* thermal ALD of TiSi2 on Si-terminated C49-TiSi2(021) (axes a < c < b) from Ti(N(CH3)2)2Cl2, then SiCl4, then H2, doses: 10 Pa for 2 s then 100 Pa for 10 s then 100 Pa for 10 s, with 5 s purges: a mean-field microkinetic model on rev-vdW-DF2 (worse than guessing on published processes) (remark: this model missed its lab check; growth from the precursor alone may be false; the model has no sink for the precursor's carbon, so any that stays limits growth; no growth of TiSi2, with solid TiN favoured; that may be false, as this functional puts deposition too far uphill; not yet steady) net Si deposition per ALD cycle at 200 °C 0.0081 atoms/nm², net Ti deposition per ALD cycle at 200 °C 0.0095 atoms/nm²